We ran OFR2 on cubic AuCu₇ in Fm-3m and found that its density of states within about 0.2 eV of the Fermi level is 0.305 states/eV per atom.
We ran PET-OMAD-S+D3(BJ) (machine-learned potential) on Cd6S2SeTe3 in Cm and found that its lowest optical phonon at the zone centre (negative if imaginary) is 22.68 cm⁻¹.
We ran PET-OMat-S+D3(BJ) (machine-learned potential) on Be2BO3H in R-3c (-1.5% biaxial strain in the (0001) plane) and found that its volume is 9.4 Å³/atom.
When orthorhombic Hf₄CoGa₃ in Pmm2 is calculated with r2SCAN, the volume is 17.7 Å³/atom.